At the DFT (LDA) level, orthorhombic Ge2SeTe (Pmn21, #31) shows an average volume per atom of 23.4 Å^3/atom. At the DFT-PBEsol level, Li3YAs2 (P-3m1) shows an E_form of -1.02 eV per atom. At the DFT (LDA) level, tetragonal Cu2SiSe4 (I-42m, #121) (+2.4% biaxial strain in the (110) plane) shows a calculated E_gap of 0.00 eV. According to SCAN, hexagonal TiC (P63/mmc, #194) (at 2 GPa) has a density of states within about 0.2 eV of the Fermi energy of 0.238 states/eV per atom and an avg. Fermi velocity v_F of 4.477 10⁵ m/s. According to MS-PBEl, monoclinic Hf2Sn3S10 (C2/m, #12) has a reciprocal of the direction-averaged inverse hole effective mass of 0.811 m_e. At the DFT-HSE06 level, trigonal BaPb2Te3 (P-3m1, #164) shows an average volume per atom of 37.5 Å^3/atom. According to DFT-PBEsol, Sn3Mg2SeTe4 (R3m) has an E_form of -0.52 eV per atom. According to r2SCAN+D3(BJ)-ATM, rhombohedral SrZnSi2O6 (R-3, #148) has an electron effective mass m* of 0.54 m_e. According to DFT-r2SCAN, monoclinic HgZnSe2 (Cm, #8) (Pm order with 50% unlike pairs) has a total-energy difference E − E(ordered R3m) of 0.018 meV/atom. At the DFT-HSE06 level, orthorhombic HfO2 (Pbcn, #60) (-0.75% uniaxial strain along [001]) shows a maximum first-shell bond length around hafnium of 2.153 Å and an average lateral strain of 0.206 %. At the PBEsol+D3 level, LiClF (I4/mmm) shows an E_form of -1.97 eV per atom. At the SOGGA level, hexagonal SrVB4 (P6/mmm, #191) shows a density of states within about 0.2 eV of the Fermi energy of 0.371 states/eV per atom.